| compound | space group | system | method | m_loc (solute) [Bohr magnetons] | change in total magnetic moment due to the defect [Bohr magnetons] |
|---|---|---|---|---|---|
| hcp Co | P63/mmc | In on Co's site | GGA-PBEsol | -0.1 | -3.2 |